Task: estimate the PET-MAD-S 1.6 (machine-learned potential) result for a neutral N vacancy (site 4 of 5) in Ta2W2MoN5 (P3m1) (40-atom cell, from the pure elements).
Answer: formation enthalpy 1.79 eV

Q: What does rev-vdW-DF2 give for a neutral O(i) center in 3R graphite (carbon) (vs. pure elements, 32 atoms/cell)?
A: The formation enthalpy is 2.21 eV.

Q: What does DFT-PBE give for a neutral H(i) center in InAs (indium monoarsenide) (#156) (vs. pure elements, 36 atoms/cell) (remark: doubtful)?
A: The formation enthalpy is 1.13 eV.

Task: estimate the PET-MAD-S 1.6 (machine-learned potential) result for a neutral V(N) center (next to 2 W and 3 Zr) in ZrWN2 (#187) (vs. pure elements, 32 atoms/cell).
Answer: formation enthalpy 1.18 eV

Q: What does DFT (LDA) give for a neutral S interstitial in NbPtSSe3 (P3m1) (24-atom cell, from the pure elements) (remark: doubtful: it includes the strain energy of another functional's geometry)?
A: The formation enthalpy is 0.55 eV.

Q: What does SevenNet-0 (machine-learned potential) give for a neutral V(Si) center (site 1 of 4) in SnGeSi4N8 (#6) (vs. pure elements, 28 atoms/cell)?
A: The formation enthalpy is 10.31 eV.

Task: estimate the DFT-PBE result for a neutral Mo-on-Ga antisite in Mo2GaC MAX phase (P63/mmc) (32-atom cell, from the pure elements) (remark: doubtful: it includes the strain energy of another functional's geometry).
Answer: formation enthalpy 1.66 eV

Task: estimate the DFT-r2SCAN result for a neutral Zr-on-Ti antisite (site 1 of 2) in Zr2Ti3N5 (R-3m) (40-atom cell, from the pure elements).
Answer: formation enthalpy 0.16 eV

Task: estimate the PET-OMat-S+D3(BJ) (machine-learned potential) result for a neutral V(As) center in Al2PAs (#115) (vs. pure elements, 32 atoms/cell).
Answer: formation enthalpy 3.63 eV

Task: estimate the DFT (LDA) result for a neutral Pt vacancy in Pt2Al3 (P-3m1) (45-atom cell, Al-rich) (remark: doubtful: it includes the strain energy of another functional's geometry).
Answer: formation enthalpy 0.78 eV

Task: estimate the rev-vdW-DF2 result for a neutral Cd(Mg) center in MgAg2Cd (#225) (vs. pure elements, 32 atoms/cell) (remark: doubtful: it includes the strain energy of another functional's geometry).
Answer: formation enthalpy 0.50 eV

Task: estimate the PBE+D3(BJ) result for a neutral Li interstitial in CdP2 (Pna21) (24-atom cell, P-rich) (remark: doubtful: it includes the strain energy of another functional's geometry).
Answer: formation enthalpy 0.03 eV